When the (111) surface of Ra2Sn (Fm-3m) (14.7 Å film) is calculated with DFT-HSE06, the surface energy γ is 0.28 J m-2.
We ran SG4 on the (100) face of As2InRbZn (C2/m, monoclinic) (20.2 Å film) (remark: doubtful: it includes the strain energy of another functional's geometry) and found that its surface energy γ is 0.38 J m-2.
We ran DFT (LDA) on the (100) face of InNi2U2 (P4/mbm, tetragonal) (7.4 Å film) and found that its surface energy γ is 1.91 J m-2.
We ran DFT-r2SCAN on the (100) face of beta-BiF3 (9.8 Å film) and found that its surface energy γ is 0.52 J m-2.
We ran SevenNet-l3i5 (machine-learned potential) on the (100) face of CuLaS2 (Pnma, orthorhombic) (21.5 Å film) and found that its surface energy γ is 0.48 J m-2.
When the (100) face of CoIr2Mo (I4/mmm, tetragonal) (3.8 Å film) is calculated with r2SCAN+rVV10 (remark: doubtful: it includes the strain energy of another functional's geometry), the surface energy γ is 3.47 J m-2.
When the (10-10) face of CdPb2Se3 (P-3m1, trigonal) (7.3 Å film) is calculated with mBEEF (remark: doubtful: it includes the strain energy of another functional's geometry), the surface energy γ is 0.28 J m-2.
We ran DFT-r2SCAN on the (100) face of Fe4MgSn6 (I-42m, tetragonal) (9.8 Å film) and found that its surface energy γ is 0.75 J m-2.
We ran DFT-HSE06 on the (110) face of MgNb2Rh3 (P4/mmm, tetragonal) (4.1 Å film) (remark: doubtful: it includes the strain energy of another functional's geometry) and found that its surface energy γ is 1.94 J m-2.
When the (110) face of GaRu2W (P4/mmm, tetragonal) (8.4 Å film) is calculated with optB88-vdW (remark: doubtful: it includes the strain energy of another functional's geometry), the surface energy γ is 2.22 J m-2.
When the (101) surface of Ba3Ni2O6 (I4/mmm) (7.6 Å film) is calculated with MACE-MPA-0 (machine-learned potential), the surface energy γ is 0.64 J m-2.
When the (010) surface of MgHgS2 (Pmc21) (14.0 Å film) is calculated with HSEsol (remark: doubtful: it includes the strain energy of another functional's geometry), the surface energy γ is 0.27 J m-2.